Calculated properties

1. MoS2 monolayer on a polar α-In2Se3 monolayer, √7×√7 on 2×2 cells, rotated by 19°, the polar layer strained to fit, the polar layer's dipole towards MoS2, which lies on its fourfold side: HSE06-D3(BJ) on r²SCAN+rVV10 geometries (remark: not checked against measurements) ΔV (vacuum above minus vacuum below) 1.302 V
2. baddeleyite-type HfO2, substitutional Mg on the Hf site, net spin 2 μB at charge +2 and 1 μB at charge +1: DD-r²SCAN (remark: the same atoms are lower as another defect; such values missed their lab check) effective mode energy in charge state +2, one-dimensional +2/+1 configuration coordinate 26 meV, reorganization energy in charge state +1, from the optimized geometry of charge state +2 1.36 eV, Huang–Rhys factor in charge state +1, starting from the geometry of charge state +2 41, effective mode energy in charge state +1, one-dimensional +2/+1 configuration coordinate 29 meV, photoluminescence linewidth at 0 K for recombination of a conduction-band electron with the defect in charge state +2 0.54 eV
3. antipolar Pbca polymorph of Hf0.5Zr0.5O2 co-substituted with aluminum (6.25% of metal sites) and silicon (3.12% of metal sites) and compensated by oxygen vacancies (1.56% of oxygen sites), stress-free, one quasi-random Zr15Hf14Al2SiO63 cell: DFT-LDA (remark: not checked against measurements; the polar phase is strongly distorted) energy referenced to the polar Pca21 structure 12.4 meV per formula unit
4. β-Si3N4(0001) functionalized with NH2 at 6.0/nm² and NH at 6.0/nm², band of the symmetric Si-C stretch of CH3 bonded to Si (mixed with the rock of CH3 bonded to Si; 2 modes per cell) at the reacting site after the step N-H* + SiMe3(NMe2) → N-SiMe2(NMe2)* + CH4, 1.5 nm² cell: r²SCAN+rVV10 (remark: not checked against measurements; the product may have lower forms) IR band intensity per simulation cell (electric field along the surface normal) 3.5 km/mol